{"compound": "ceria (CeO2)", "space_group": "Fm-3m, #225", "method": "DFT (PBE)", "calculated band gap [eV]": 1.86, "observed": "band gap 3.2 eV (bulk)"}
{"compound": "Ge2Se3S", "space_group": "P1", "method": "DFT (PBEsol)", "remark": "doubtful: the cell and its end members may not have kept one structure", "energy of mixing from GeSe2 and GeS2 in the Fdd2 structure [meV/atom]": 0.998}
{"compound": "ordered PdSi0.75Ge0.25", "space_group": "Pm, #6", "method": "DFT (PBE)", "remark": "doubtful: it includes the strain energy of another functional's geometry", "energy of mixing from PdSi and PdGe in the Pnma structure [meV/atom]": 5.966}
{"compound": "ordered YTa0.5Nb0.5O4", "space_group": "C2, #5", "method": "HSE06@PBE", "calculated band gap [eV]": 5.69}
{"compound": "ScNbSi4", "space_group": "F222, #22", "method": "PET-OMat-S (machine-learned potential)", "shear modulus (Hill average) [GPa]": 90.09, "Young's modulus (Hill average) [GPa]": 219.2}
{"compound": "TaWMo", "space_group": "Fmm2, #42", "system": "(100) face, 7.9 Å film", "method": "revPBE", "work function [eV]": 3.39}
{"compound": "ordered HgS0.5Te0.5", "space_group": "R3m, #160", "method": "DFT (PBEsol)", "density of states within about 0.2 eV of the Fermi level [states/eV per atom]": 0.092}
{"compound": "Ba2ZrSnO6", "space_group": "P4/mmm, #123", "system": "neutral Sn vacancy, 40-atom cell", "method": "DFT (PBE)", "mean outward shift of the defect site's first shell of neighbours [Å]": 0.120, "largest shift of a host atom [Å]": 0.170}
{"compound": "ordered Sn0.25Si0.75", "space_group": "P3m1, #156", "system": "(11-20) face, 4.0 Å film, hydrogen-capped", "method": "MACE-MPA-0 (machine-learned potential)", "surface energy relative to the bulk and H2 molecules [J/m²]": 0.044}
{"compound": "ZnLa2P2Te", "space_group": "P-6m2, #187", "method": "DFT (PBE)", "lattice constant a [Å]": 4.595, "lattice constant c [Å]": 11.04, "density [g/cm³]": 4.382, "mean distance to the nearest neighbour [Å]": 2.640, "shortest distance between two atoms [Å]": 2.214}
{"compound": "HfZrTaS6", "space_group": "Cm, #8", "method": "DFT (PBEsol)", "density of states within about 0.2 eV of the Fermi level [states/eV per atom]": 0.303}
{"compound": "ordered Hf0.25Zr0.25Ti0.5O2", "space_group": "Cm, #8", "method": "MACE-MPA-0+D3(BJ) (machine-learned potential)", "energy of mixing from ZrTiO4 and HfTiO4 in the C2/m structure [meV/atom]": 0.481}
{"compound": "ordered Ti2Ga0.5Al0.5C", "space_group": "P-6m2, #187", "method": "DFT (PBEsol)", "lattice constant a [Å]": 3.041, "lattice constant c [Å]": 13.47}
{"compound": "ordered Hf0.25Zr0.5Ti0.25O2", "space_group": "I-42m, #121", "system": "neutral Zr vacancy, 24-atom cell", "method": "DFT (PBEsol)", "remark": "doubtful: the cell isn't fully relaxed", "calculated widest gap near the Fermi level [eV]": 3.418, "calculated gap between filled and empty levels [eV]": 0.000}
{"compound": "ScIr3", "system": "(111) film, about 9 Å thick", "method": "DFT (r2SCAN)", "density of states within about 0.2 eV of the Fermi level [states/eV per atom]": 0.933}
{"compound": "K2AuAs", "space_group": "Cmcm, #63", "method": "DFT (PBEsol)", "remark": "doubtful", "mean electronic relative permittivity": 7.613, "long-wavelength refractive index (mean over directions)": 2.759}
{"compound": "Pb2SnSeTe2", "space_group": "Imm2, #44", "method": "DFT (r2SCAN)", "mean electron mass [electron masses]": 0.15}
{"compound": "ordered TiGe0.25Si1.75", "space_group": "C2, #5", "method": "DFT (PBEsol)", "lattice constant a [Å]": 8.542, "lattice constant b [Å]": 8.239, "lattice constant c [Å]": 4.792}
{"compound": "Ni3In2Bi2", "space_group": "C2/m, #12", "system": "(001) face, 10.2 Å film", "method": "DFT (r2SCAN)", "mean distance to the nearest neighbour [Å]": 2.575, "distance between the film's outermost nuclei [Å]": 8.836, "shortest distance between two atoms [Å]": 2.465}
{"compound": "FeCoAs2", "space_group": "Pmn21, #31", "method": "MACE-MPA-0 (machine-learned potential)", "bulk modulus [GPa]": 147}
{"compound": "W2Se3Te", "space_group": "C2/m", "method": "HSE06@PBE", "calculated smallest direct gap [eV]": 1.531}
{"compound": "Fe2Ni3", "system": "(100) film, about 7 Å thick ({211} on the underlying cubic axes), with Pt for the outermost Fe", "method": "PW91", "density of states within about 0.2 eV of the Fermi level [states/eV per atom]": 1.127, "spin polarisation near the Fermi level [%]": -50.96, "largest spin moment on one atom [μB]": 2.662}
{"compound": "InAl3GaSb5", "space_group": "Pm", "method": "DFT-LDA", "energy of mixing from InGa4Sb5 and InAl4Sb5 in the R3m structure [meV/atom]": 1.480}
{"compound": "ordered Sn0.25Ge0.125Si0.625", "space_group": "Cm, #8", "method": "DFT (PBE)", "lattice constant a [Å]": 7.081, "lattice constant b [Å]": 4.094, "lattice constant c [Å]": 13.66, "density [g/cm³]": 3.836, "mean distance to the nearest neighbour [Å]": 2.451, "mean distance from Ge to its 4 nearest neighbours [Å]": 2.541}
{"compound": "Sn2PtS3Se3", "system": "neutral Se vacancy (site 1 of 3) in a sheet, 27-atom cell", "method": "HSE06@PBE", "remark": "doubtful", "electron affinity [eV]": 4.51}
{"compound": "GaBAs2", "space_group": "R3m, #160", "system": "(11-20) face, 7.5 Å film", "method": "HSE06@PBE", "calculated smallest direct gap [eV]": 1.587}
{"compound": "TiCrC2", "space_group": "R-3m", "system": "(11-20) surface, 5.9 Å film", "method": "DFT (r2SCAN)", "density of states within about 0.2 eV of the Fermi level [states/eV per atom]": 0.720}
{"compound": "TiSnSe4", "space_group": "P2/m", "system": "sheet, 1 layer", "method": "DFT-LDA", "work function [eV]": 5.84}
{"compound": "Hg2AsI", "space_group": "R3m, #160", "system": "(11-20) face, 4.4 Å film", "method": "DFT (PBE)", "ionization potential [eV]": 5.56}
{"compound": "ordered YSc0.5In0.5N2", "space_group": "Cm, #8", "system": "(010) face, 6.8 Å film", "method": "DFT (PBE)", "ionization potential [eV]": 3.78}
{"compound": "GaAlAsSb", "space_group": "P3m1", "system": "(11-20) surface, 4.2 Å film", "method": "DFT (PBEsol)", "calculated band gap [eV]": 1.57}
{"compound": "ordered Hf1.5Ti0.5CN", "space_group": "R3m, #160", "method": "DFT-LDA", "density of states within about 0.4 eV of the Fermi level [states/eV per atom]": 0.265}